{"formula": "reaction Mo(Cp)* + H* → Mo* + CpH* on Mo(321)", "xc": "rev-vdW-DF2", "remark": "the saddle is only one stage's, and another may be higher; DFT didn't follow the whole path", "TS Mo···C distance (bond cleavage) [angstrom]": 2.51, "carbon-hydrogen distance in the activated complex (bond being formed) [angstrom]": 1.21, "modulus of the imaginary harmonic frequency of the transition structure on a rigid slab [cm-1]": 418, "net Bader charge of the adsorbate at the transition state [e]": -0.67, "ZPE(TS) − ZPE(reactant state) [eV]": 0.10}